[PBEsol ΔSCF on r2SCAN+rVV10 geometries] hydroxylated w-ZnO(0001) with a bridging OH coverage of 5.6 nm⁻², surface Zn atom (bonded to 3 O, and to N of the adsorbate; 1.1 Å below the adsorbate-free surface's top heavy atom) beside the adsorbed product of the step O-Sn(NMe2)3* + H2O → O-Sn(NMe2)2(OH)* + HNMe2 (earlier: Sn(NMe2)4 binds at O-H and loses NMe2 as HNMe2), adsorbed at a surface density of 0.92 × 10¹⁴ per cm² (remark: its lab check passed, but had no case like this; the slab has an unscreened polarization field; the slab's own field lowers the top's lines by roughly 0.2 eV against the substrate's; the product may have lower forms): core-level Zn 2p3/2 binding-energy shift (relative to the substrate's own line) = 0.21 eV